First-principles data

r²SCAN ΔSCF on r²SCAN+rVV10 geometries predicts that a surface Ru atom (bonded to 6 Al and 4 Ru, and to W and Cl of the adsorbate; 0.2 Å above the adsorbate-free surface's top heavy atom; one of 2 alike) beside reacted WCl5 (split into Cl3W (on Al and Ru) and 2 × Cl (on Al and Ru)) on clean (110) surface of RuAl (areal coverage of 1.00 per square nanometer) (remark: its lab check passed, but had no case like this; other products may be lower) has a Ru 3d5/2 BE shift from the substrate signal of 0.82 eV, a Ru 3d5/2 core-level shift excluding final-state screening, relative to the same line of the substrate of 0.75 eV and a final-state relaxation term in BE(Ru 3d5/2) − BE(substrate Ru 3d5/2) of 0.07 eV.
RPBE ΔSCF on r²SCAN+rVV10 geometries gives a Ru atom (bonded to 10 C) of intact adsorbed RuCp2 on (0001) face of ruthenium with 25% of its hcp hollows filled by oxygen in a 2×2 superstructure (areal coverage of 0.99 per square nanometer) (remark: not checked against measurements; less sure for a transition metal in a compound) a core-level Ru 3d5/2 binding-energy shift (relative to Ru bonded to 10 C in gaseous RuCp2, after adding the adsorbate-free surface's work function) of -0.43 eV.